Calculated properties

compound & space group & functional & remark & alloy formation enthalpy from the Cmce parent compounds Ba$_{2}$CuF$_{6}$ and Ba$_{2}$CrF$_{6}$ [meV atom⁻¹] \\
\hline
monoclinic CuCrBa$_{4}$F$_{12}$ & C2/m, No. 12 & r²SCAN & doubtful: the cell and its end members may not have kept one structure & -60.38 \\